First-principles data

tetragonal (P42/nmc) HfO2 with La on 6.25% of the cation sites, Si on 3.12% of the cation sites and compensating vacancies on 1.56% of the O sites (stress-free, one quasi-random Hf29La2SiO63 cell) was studied in r2SCAN+rVV10 (remark: the tetragonal cell is distorted, and is tetragonal only on average; the cell is held, and may deform if free), where its mean Born effective charge of La equals 4.26 e, its mean Born effective charge of Hf equals 5.21 e, its mean Born effective charge of Si equals 3.70 e and its mean Born effective charge of O equals -2.59 e.
PCl₃ adsorbed on the clean, buckled-dimer Ge(100)-p(2×2) surface (molecularly adsorbed at 0.78 per nm²) was studied in HSE06-D3//r2SCAN+rVV10 (remark: the same calculation in r2SCAN+rVV10 missed its lab check; at best metastable, as a reacted form is lower in r2SCAN+rVV10), where its adsorption energy (negative if bound) equals -1.09 eV.
Within r2SCAN+rVV10, the reaction Si-O + HCl → Si-Cl + H-O of one molecule with one Si-O bond in FSG (SiOF) with 7 at.% F (modeled as Si₃₆F₈O₆₈) (one scissile bond of 1.63 Å selected for a low-lying transition state, with 4 O around the target Si and 2 Si around the leaving O, whose other bond is at 132° to it) (remark: not checked against measurements; the glass is a bond-switching model) is found to have an energy of the molecule beside the bond before it reacts (relative to the free gas and the empty glass) of -0.48 eV.
Within harmonic transition-state theory on optB88-vdW//rev-vdW-DF2, the surface reaction NH₃* → NH₂* + H* over Rh(111) in the presence of 1.3 adsorbed acac groups per nm² (1.57 nm² cell, acac: acetylacetonate) (remark: the same calculation in rev-vdW-DF2 missed its lab check on clean surfaces' barriers; any barrier to entering the layer is left out) is found to have a log10 of the reaction probability per collision from the gas (300 °C, if the layer doesn't block it) of -3.2.
Within DD-PBE0 on HSE06 geometries, an Al interstitial in wurtzite aluminium nitride in P6₃mc (charge 0, spin 1/2, about Cs symmetry, nucleus: N with 4 Al at 1.87 to 1.89 Å, 1.89 Å from the atom with the most spin) is found to have an isotropic ¹⁴N hyperfine coupling a of 25.2 MHz, an axial ¹⁴N hyperfine coupling b (A∥ = a + 2b) of 1.93 MHz, a quadrupole coupling eQVzz/h of ¹⁴N of 0.46 MHz and a net spin on the atom (in its Voronoi cell) of 0.050 electrons.
Within CCSD(T)//ωB97X-D3(BJ), the gas-phase dissociative ionization e⁻ + IrBr → Ir + Br⁺ + 2 e⁻ (remark: not checked against measurements; includes a large, rough spin-orbit shift) is found to have a thermochemical threshold energy at 0 K of 14.66 eV.
An O atom (bonded to 1 Ga and 2 Zn; 3.28 Å from the defect) at an O vacancy (charge +2; the missing O was bonded to 1 Ga and 2 Zn; nearest metals Zn at 2.2 Å, Ga at 2.3 Å, Zn at 2.5 Å, Zn at 3.1 Å and Ga at 3.7 Å) in a-InGaZnO₄ at a low density of 5.53 g/cm³ was studied in HSE06 on r2SCAN geometries (remark: such values missed their lab check; a learned potential made the glass), where its quadrupole coupling C_Q of ¹⁷O equals 5.16 MHz.
Within transition-state theory on rev-vdW-DF2//r2SCAN+rVV10 (no better than guessing on published processes), the initial uptake of MoCl5 after the inhibitor trimethoxy(phenyl)silane (100 Pa; a layer with a one-molecule gap in each cell wherever it stays) on pristine W(110) compared with an amorphous Si₃N₄ surface carrying 4.3 NH₂ and 4.3 NH groups per nm² (gas-phase precursor at a pressure of 10 Pa) (remark: this method missed its lab check on sticking probabilities; first steps on ideal surfaces, not a film's selectivity; one patch of a glass that a learned potential made; the slab has a lower form; this approach missed its lab check on selectivity; uptake on Si3N4 may be too high; uptake on W(110) may be too high) is found to have a log10 of the uptake rate on W(110) over that on Si3N4 (250 °C) of 0.0 and a log10 of the uptake rate on W(110) over that on Si3N4 (400 °C) of 0.5.
An In atom (bonded to 5 O; 2.97 Å from the defect) at interstitial H (charge +1; as a hydroxyl; nearest metals In at 2.6 Å, In at 2.7 Å, In at 2.7 Å, In at 2.8 Å and In at 3.0 Å) in amorphous In-Zn oxide (In:Zn = 5:1) was studied in LAK on r2SCAN geometries (remark: such values missed their lab check, which had only other elements; a learned potential made the glass), where its quadrupole coupling C_Q of ¹¹⁵In equals 206 MHz.
The ligand transfer F* + SiCl4 → Cl* + SiFCl3, which hands Cl to a top Al atom (originally bonded to 5 F) on α-AlF₃(01-12) (CN = 5 site) (simulation cell with a 1.92 nm² cross-section parallel to the surface) was studied in HSE06-D3(BJ)//r2SCAN+rVV10 (remark: not checked against measurements; the ligand ends on another atom), where its reaction energy (from the separated reactants to the separated products) equals -0.18 eV and its desorption energy of the gaseous product equals 0.28 eV.
Within r2SCAN ΔSCF on r2SCAN+rVV10 geometries, a Ru atom (in a molecule with no bond to the surface; bonded to 10 C) of intact adsorbed (2,4-dimethylpentadienyl)(ethylcyclopentadienyl)ruthenium on amorphous SiO2 with 4.1 OH per nm² (coverage 0.69 per nm²) (remark: its lab check passed, but had no case like this; one small patch, and a learned potential made the glass; the surface is metastable, as it has a lower form; its calibration, in a metal, may not carry over; less sure for a transition metal in a compound) is found to have a core-level Ru 3d5/2 binding energy (from the vacuum level of the adsorbate-free surface, calibrated to one measured line) of 285.87 eV.
Within PBEsol on r2SCAN geometries, the (10-10) Holt-type IDB in hexagonal gallium monophosphide in P6₃mc (after in-plane rigid-body translation from the ideal configuration) (remark: not checked against measurements) is found to have a fault energy of 473 mJ/m².
A Ga atom (neighbours O at 1.89, 1.92, 1.99 and 2.08 Å; H at 1.58 Å; nearest metal Zn at 2.88 Å; 1.58 Å from the defect) at an O vacancy holding two H (charge 0; as two H on metals; the missing O was bonded to 2 Ga and 1 Zn; nearest metals Ga at 1.9 Å, Zn at 1.9 Å, Ga at 2.2 Å, Ga at 2.8 Å and In at 3.6 Å) in non-crystalline In–Ga–Zn oxide with [In]:[Ga]:[Zn] = 2:1:1 was studied in HSE06 ΔSCF on r2SCAN geometries (remark: not checked against measurements; a learned potential made the glass; includes a lasting rearrangement of the glass), where its core-level Ga 2p binding-energy shift (relative to its element's mean in the defect-free film) equals -0.31 eV.
gaseous i-C3F7OCH3 (name: heptafluoroisopropyl methyl ether) was studied in r2SCAN-D4//ωB97X-D3(BJ) (remark: this method's mean absolute error is over its lab check's limit), where its vertical ionization energy equals 11.22 eV.
Substitutional C on the O site adjacent to an O vacancy in α-aluminum(III) oxide (charge -1, spin 1/2, about C1 symmetry, nucleus: Al with 5 O at 1.89 to 2.08 Å and 1 C at 1.91 Å, 5.68 Å from the atom with the most spin) was studied in DD-PBE0 on HSE06 geometries (remark: the isotropic part lacks core polarization), where its isotropic ²⁷Al hyperfine coupling a equals 109 MHz and its axial ²⁷Al hyperfine coupling b (A∥ = a + 2b) equals 5.86 MHz.
interstitial H in amorphous In-Ga-Zn-O with an In:Ga:Zn atomic ratio of 1:2:1 (171-atom cell, configuration 6, Fermi energy at the conduction band edge, ½H₂ reference) was studied in DFT-r2SCAN (remark: a learned potential made the glass; not checked against measurements), where its formation energy at the most stable site (charge +1) equals -1.01 eV and its formation energy at the most stable site (charge -1, counting only the hydride at -1) equals 0.83 eV.
Within PBEsol (partly with r2SCAN force constants) + T-matrix and Boltzmann transport, V on Si's site in 3C-SiC in F-43m (charge +1, no free-carrier scattering, 1e20 defects/cm³, 300 K, relaxation-time approximation) (remark: the same calculation in r2SCAN missed its lab check on dopants that give free carriers; the defect's scattering is probably a little low; may not be converged in the phonon mesh; from a small supercell, whose images affect the defect strongly) is found to have a phonon frequency (below which 50% of the heat is carried) of 3.5 THz and a phonon mean free path (below which 50% of the heat is carried) of 850 nm.
Within ωB97X-D3(BJ), the reactant complex of the gas-phase abstraction Cu(dmap)2 + H → Cu(CH3N(CH2)CH2CH(CH3)O)(dmap) + H2 (singlet; dmap: 1-dimethylamino-2-propoxide) is found to have a C-H distance (bond that the reaction breaks) of 1.10 Å, a C-H Mayer bond order (bond that the reaction breaks) of 0.95, a H-H distance (bond that the reaction forms) of 2.31 Å and a H-H Mayer bond order (bond that the reaction forms) of 0.00.
One triplet O2 molecule in phosphosilicate glass (PSG) with P:Si = 1:8 (Si₃₂P₄O₇₄ model) (at the diffusion bottleneck of one model cell, within a ring of 9 silicon, 1 phosphorus and 10 oxygen atoms, centred 2.06 Å from the nearest atom of the undistorted glass, with a closest contact of 2.51 Å between O and O) was studied in PBE0-D3(BJ) on r2SCAN+rVV10 geometries (remark: not checked against measurements; the glass is a bond-switching model; the search can miss sites where the gas takes an electron or reacts), where its barrier to permeation (highest point of the easiest path through the glass, relative to the free gas) equals 0.72 eV and its barrier to diffusion (highest point of the easiest path through the glass, relative to the lowest site) equals 0.85 eV.
ZrF₄ + SiH₃N(CH₃)₂ → Zr(N(CH₃)₂)F₃ + SiH₃F (ligand exchange, gas phase) was studied in collision-limit rate theory on CCSD(T)//ωB97X-D3(BJ) (remark: not checked against measurements; no saddle was found, and the real rate may be far lower; a second search found a slower path, over a saddle), where its log10 of an upper bound on the rate constant in cm³ molecule⁻¹ s⁻¹ (100 °C, high-pressure limit) equals -11.3, its log10 of an upper bound on the rate constant in cm³ molecule⁻¹ s⁻¹ (200 °C, high-pressure limit) equals -10.9, its log10 of an upper bound on the rate constant in cm³ molecule⁻¹ s⁻¹ (300 °C, high-pressure limit) equals -10.6 and its log10 of an upper bound on the rate constant in cm³ molecule⁻¹ s⁻¹ (400 °C, high-pressure limit) equals -10.4.
the reaction MoOI3* → MoOI2* + I* on Mo(110) precovered with 14.3 Si per nm² (1.12 nm² cell) was studied in RPBE//rev-vdW-DF2 (remark: the surface itself rearranges), where its reverse activation barrier from the separately adsorbed products equals 0.17 eV.
Within B2GP-PLYP-D3(BJ)//ωB97X-D3(BJ), the Ir–Cl bond in gas-phase IrCl (remark: not checked against measurements) is found to have a bond dissociation energy at 0 K of 3.46 eV.
polar orthorhombic ZrO₂ (space group Pca2₁) ((011) film, equibiaxial strain -2%, single domain, long axis labelled 1, polarization axis labelled 3 with its sense taken from the fluorite parent) was studied in r2SCAN+rVV10 (remark: not checked against measurements), where its elastic constant C44 equals 88 GPa, its elastic constant C55 equals 100 GPa and its elastic constant C66 equals 139 GPa.
Within r2SCAN-D4//ωB97X-D3(BJ), dissociative ionization of gas-phase CF₃ by electron impact to give CF₂⁺ + F + 2e⁻ (remark: not checked against measurements) is found to have a thermochemical threshold energy at 0 K of 15.00 eV.
Within r2SCAN on r2SCAN+rVV10 geometries, a surface W atom (bonded to 10 W, and to 2 C and Ru of the adsorbate; 0.1 Å above the adsorbate-free surface's top heavy atom) beside intact adsorbed (2,4-dimethylpentadienyl)(ethylcyclopentadienyl)ruthenium on clean (110) surface of tungsten (adsorbed at an areal density of 0.88/nm²) (remark: partly dissociated, with a bond stretched by over 18%) is found to have a Bader charge of W (ground state) of 0.45 e and a Bader charge of W (with the core hole, counting its charge) of -0.15 e.
N on Si's site next to a vacancy of Si in diamond cubic Si in Fd-3m (net spin 1 μB at charge 0 and 0 μB at charge -1) was studied in HISS (remark: the spin is unsure; this method missed its lab check), where its transition level above valence band (0/-1) equals 1.15 eV and its transition level below conduction band (0/-1) equals 0.28 eV.
Within r2SCAN+rVV10, perovskite CaTiO3 with 5 Zr for Ti in 8 formula units (one quasi-random cell, stress-free) (remark: not checked against measurements) is found to have an energy relative to 0.375 perovskite CaTiO3 + 0.625 perovskite CaZrO3 of 72.4 meV per formula unit.
a single Cl-for-Ni substitution 4.2 Å under the mixed Al–Ni termination of NiAl(110) was studied in RPBE on rescaled rev-vdW-DF2 geometries (remark: the same calculation in rev-vdW-DF2 missed its lab check on pure metals), where its substitution energy (Cl taken from gaseous HCl minus ½ H2, Ni returned to ferromagnetic solid Ni) equals 4.58 eV.
bond scission in TiI₄* yielding TiI₃* + I* on Si-terminated TiSi(210) (axes chosen so that b < c < a) was studied in harmonic transition-state theory on r2SCAN+rVV10//rev-vdW-DF2 (remark: the same calculation in rev-vdW-DF2 missed its lab check on barriers), where its log10 of the forward rate constant in s⁻¹ (200 °C) equals 12.2, its log10 of the forward rate constant in s⁻¹ (300 °C) equals 12.2, its log10 of the forward rate constant in s⁻¹ (400 °C) equals 12.3, its log10 of the backward rate constant in s⁻¹ (300 °C, per site at unit coverages) equals 9.7 and its log10 of the reaction probability per collision from the gas (300 °C) equals 0.0.
a 4-atom Mo cluster on bare Si0.5Ge0.5(100), with buckled dimers (p(2×2)) (prior to any reaction with the substrate) was studied in r2SCAN+rVV10 (remark: this method missed its lab check; may include a change of the surface itself; an atom lies within the surface; a much lower form may have been missed; rests on an intact structure that is metastable against reacting with the surface; the heaped form may be barely stable, or a saddle; the flat form isn't level), where its energy of the heaped or upright form less the flat-lying form equals 0.70 eV.
Substitutional Y on the Ga site in alpha-gallium sesquioxide in R-3c was studied in DD-RSH-CAM, where its zero phonon line (electron capture at charge +1) equals 4.46 eV, its relaxation energy (electron capture at charge +1) equals 1.62 eV, its mean phonon energy (electron capture at charge +1) equals 53 meV, its lower bound on the Huang Rhys factor (electron capture at charge +1) equals 30.6, its classical barrier to nonradiative capture (electron capture at charge +1) equals 1.25 eV and its emission peak if radiative (electron capture at charge +1) equals 2.84 eV.
The reaction O-H* + HfCl4 → O-HfCl3* + HCl at a full inhibitor layer of pyridine (bound by pyridine + H* → C5H6N*; 1.4 per nm²) on amorphous TiO₂ with 4.1 OH/nm² (10 Pa gas pressure, 1.46 nm² cell) was studied in transition-state theory on ωB97M-V//r2SCAN+rVV10 (remark: not checked against measurements; from a constrained structure, not a true saddle; includes a rearrangement of the surface; one patch of a glass that a learned potential made; the reference layer relaxed to a lower form; with estimated vibrations), where its Arrhenius activation energy of the reaction from the adsorbed state (250 °C) equals 0.57 eV, its log10 of the rate constant of the reaction from the adsorbed state in s⁻¹ (250 °C) equals 7.6 and its log10 of the reaction probability per collision (250 °C) equals 0.0.